DFT results

Calculations on a manganese atom occupying a gallium lattice site adjacent to interstitial beryllium in GaN (charge +2, spin 2, about Cs symmetry, nucleus: Ga with 4 N at 1.92 to 1.95 Å, 3.24 Å from the atom with the most spin, mean of 2 alike) with r2SCAN on HSE06 geometries (remark: the sign means little, as η is near 1) yield a quadrupole coupling eQVzz/h of ⁶⁹Ga of 6.26 MHz.